Within hybrid DFT (HSE06), Mg6Y2Zr (space group P6/mmm) is found to have a calculated band-gap energy of 0.00 eV.

Within hybrid DFT (HSE06), Li substituting for Au (site 1 of 2) in Au3Ag (space group I4/mmm) (1 in 24) is found to have a substitution energy E_sub of -1.01 eV.

Within r2SCAN+SOC, the (1 0 0) surface of TiNb5 (space group Cmmm) (film thickness 6.9 Å) is found to have a workfunction of 4.63 eV.

A substitutional Si impurity at the As site (Si_As) in Na2RaAs2 (space group I4/mmm) (1-in-18 replacement) was studied in DFT (PBEsol), where its N(E) within ~0.4 eV of EF equals 0.293 states/eV per atom.

A substitutional Zn impurity at the Cu site (Zn_Cu) (site 2 of 2) in CoNi5Cu4 (space group P4/mmm) (25% Zn doping) was studied in DFT (PBEsol), where its N(E) within ~0.4 eV of EF equals 1.043 states/eV per atom, its spin polarization ratio near the Fermi energy equals -24.04 %, its net μ_spin per cell equals 2.837 μB and its maximum spin magnetic moment on a single atom equals 1.735 μB.

A substitutional S impurity at the I site (S_I) (next to 6 Ca) in SrCaNI (space group P-6m2) (1-in-8 replacement) was studied in SevenNet-0+D3(BJ) (machine-learned potential), where its substitution energy E_sub equals 0.33 eV.

Fe2CuAl3 (space group P4/mmm) was studied in DFT (r2SCAN) (remark: doubtful; without LO-TO splitting), where its highest-frequency Γ mode without LO–TO splitting equals 367 cm-1.

The (0 1 0) surface of HgZn2Se3 (space group Cc) (film thickness 18.5 Å) was studied in r2SCAN+rVV10, where its CBM depth below vacuum equals 4.60 eV.

Ba2Cu2Cr2Te5S (space group Pm) was studied in DFT (PBEsol), where its volume per atom equals 25.8 Å³ per atom.

Within MS0, a substitutional Au impurity at the Ag site (Au_Ag) (site 2 of 3) in PtAg5 (space group P-6m2) (1-in-20 replacement) (remark: doubtful: it includes the strain energy of another functional's geometry) is found to have a substitution energy E_sub of -0.20 eV.

Within DFT (r2SCAN), a (110) thin film of La2AgCu (approximately 8 Å thick, with Au on the outermost Ag sites) (remark: doubtful) is found to have a N(E) within ~0.2 eV of EF of 0.941 states/eV per atom.

Within DFT-LDA, a substitutional Mn impurity at the Te site (Mn_Te) (site 3 of 3) in monoclinic arsenic telluride (1-in-18 replacement) (remark: doubtful: the moment doesn't fit the electron count, so bands are partly filled on this k-mesh) is found to have a net μ_spin per cell of 3.994 μB and a maximum spin magnetic moment on a single atom of 4.280 μB.

Within DD-RSH-CAM, a substitutional Se impurity at the Te site (Se_Te) (3-fold site) in AgTe3I (space group Pmna) (1-in-24 replacement) is found to have a calculated largest energy gap near the Fermi level of 1.855 eV and a calculated energy of the lowest unoccupied state relative to the highest occupied state of 1.855 eV.

Within DFT (PBEsol), a substitutional P impurity at the O site (P_O) (site 3 of 4) in AsNbO4 (space group Pc) (1-in-16 replacement) is found to have a net μ_spin per cell of 1 μB and a maximum spin magnetic moment on a single atom of 0.442 μB.

Within r2SCAN+rVV10, a substitutional Fe impurity at the Ni site (Fe_Ni) in MoNiAl10 (space group R-3) (1-in-4 replacement) is found to have a substitution energy E_sub of 0.13 eV.

A neutral vacancy on the Sb sublattice (V_Sb) (10-fold site) in RbK3Au2Sb2 (space group Pm) (simulation box of 32 atoms) was studied in DFT (PBEsol), where its average outward displacement of the defect's nearest neighbors equals -0.104 angstrom and its maximum atomic displacement in the host lattice equals 0.292 angstrom.